{"formula": "step CH₃CH₂I* → CH₂CH₂I* + H* on COD-precovered Ru(0001) (1.3 COD/nm²)", "case": "1.59 nm² cell, cod: 1,5-cyclooctadiene", "xc": "rev-vdW-DF2", "remark": "this method missed its lab check on clean surfaces' barriers; any barrier to entering the layer is left out; the saddle is mainly another motion than the bond's breaking; a reactant or product has no intact minimum; further bonds break past the saddle", "Ea,app (from the gas-phase reactant) [eV]": -1.12}
{"formula": "reaction MoH2(EtCp)2* → MoH2(cyclo[C(CHCH3)CHCHCHCH])(EtCp)* + H* on Mo(110) precovered with 1.7 (EtCp) per nm²", "case": "slab area 1.75 × 10⁻¹⁴ cm² per cell", "xc": "rev-vdW-DF2", "remark": "this method missed its lab check on clean surfaces' barriers", "Ea,app (from the gas-phase reactant) [eV]": -3.15, "ETS(covered) − ETS(clean), both relative to the gas phase [eV]": 1.31}
{"formula": "reaction Ir(MeCp)(cod)* → Ir(cyclo[C(CH2)CHCHCHCH])(cod)* + H* on Ir(111) precovered with 3.7 NH per nm²", "case": "1.61 nm² cell, cod: 1,5-cyclooctadiene", "xc": "optB88-vdW//rev-vdW-DF2", "remark": "the same calculation in rev-vdW-DF2 missed its lab check on clean surfaces' barriers; the layer has a lower arrangement that the search missed; the search may have missed a lower arrangement of the layer; any barrier to entering the layer is left out", "Ea,app (from the gas-phase reactant) [eV]": 0.02}
{"formula": "elementary step H₂O₂* → OOH* + H* on EtCp-covered Rh(111) (1.9 EtCp nm⁻²)", "case": "slab area 1.57 × 10⁻¹⁴ cm² per cell", "xc": "rev-vdW-DF2", "remark": "this method missed its lab check on clean surfaces' barriers; any barrier to entering the layer is left out; a reactant or product has no intact minimum", "Ea,app (from the gas-phase reactant) [eV]": -0.16}